Computed values

compound & space group & case & theory & enthalpy relative to the P6/mmm phase [meV atom⁻¹] \\
\hline
tetragonal WS$_{3}$ & P4/nmm, #129 & pressure: 4 GPa & GFN1-xTB (tight binding) & -61.17 \\
Ti & Fm-3m & at 2 GPa & GFN1-xTB (tight binding) & -163.6 \\
hexagonal CeNi$_{5}$ & P6/mmm, #191 & at 12 GPa, initial structure Cccm & MACE-MPA-0 (machine-learned potential) & 0.000 \\